First-principles data

Calculations on Na migration by the vacancy mechanism in OsAl (Pm-3m) (on Os's site, paired with a vacancy of Os, rich limits set by the pure elements or spontaneous vacancies, ignoring other compounds) with r²SCAN (remark: this method missed its lab check; an upper bound; diffusion in real samples may be far faster) yield a diffusion activation energy at the equilibrium vacancy concentration under Os-rich conditions of 4.02 eV and a diffusion activation energy at the equilibrium vacancy concentration under Al-rich conditions of 3.13 eV.

Calculations on Sb diffusion by exchange with a vacancy in AlRh (Pm3̄m) (substitutional on the Al site, paired with an Al vacancy, chemical potentials limited by the elemental phases or spontaneous vacancy formation, competing compounds neglected) with RPBE on r2SCAN geometries (remark: the same calculation in r2SCAN missed its lab check; an upper bound; diffusion in real samples may be far faster) yield a diffusion activation energy at the equilibrium vacancy concentration under Rh-rich conditions of 1.42 eV and a diffusion activation energy at the equilibrium vacancy concentration under Al-rich conditions of 3.00 eV.

Calculations on Ta diffusion by exchange with a vacancy in Hf (P6₃/mmc) (Hf-site substitutional–vacancy pair, vacancy also on the Hf site) with optB86b-vdW on r2SCAN geometries (remark: the same calculation in r2SCAN missed its lab check on differences between solutes) yield a diffusion activation energy at the equilibrium vacancy concentration of 3.23 eV and an activation energy for diffusion with a frozen-in vacancy concentration of 0.91 eV.

Calculations on Ir diffusion by exchange with a vacancy in Al₃Ru₂ (I4/mmm) (substitutional on the Ru site, paired with a Ru vacancy, chemical potentials limited by the elemental phases or spontaneous vacancy formation, competing compounds neglected) with r²SCAN (remark: this method missed its lab check; diffusion in real samples may be far faster) yield a diffusion activation energy at the equilibrium vacancy concentration under Ru-rich conditions of 6.10 eV and a diffusion activation energy at the equilibrium vacancy concentration under Al-rich conditions of 4.18 eV.

With PBEsol on r2SCAN geometries, we obtain for Ge migration by the vacancy mechanism in IrSi (Pnma) (on Si's site, paired with a vacancy of Si, axes b < a < c, rich limits set by the pure elements or spontaneous vacancies, ignoring other compounds) (remark: the same calculation in r2SCAN missed its lab check; diffusion in real samples may be far faster) a diffusion activation energy at the equilibrium vacancy concentration under Ir-rich conditions of 3.40 eV and a diffusion activation energy at the equilibrium vacancy concentration under Si-rich conditions of 4.86 eV.

Calculations on Cd diffusion by exchange with a vacancy in TiN (Fm3̄m) (substitutional on the N site, paired with a N vacancy, chemical potentials limited by the elemental phases or spontaneous vacancy formation, competing compounds neglected) with RPBE on r2SCAN geometries (remark: the same calculation in r2SCAN missed its lab check; diffusion in real samples may be far faster) yield a diffusion activation energy at the equilibrium vacancy concentration under Ti-rich conditions of 2.89 eV and a diffusion activation energy at the equilibrium vacancy concentration under N-rich conditions of 4.66 eV.

With r²SCAN, we obtain for Zr diffusion by exchange with a vacancy in AlV₂C (P6₃/mmc) (Al-site substitutional–vacancy pair, vacancy also on the Al site) (remark: this method missed its lab check; an upper bound; diffusion in real samples may be far faster) an activation energy of diffusion with equilibrium vacancies, referenced to bulk Al of 3.87 eV.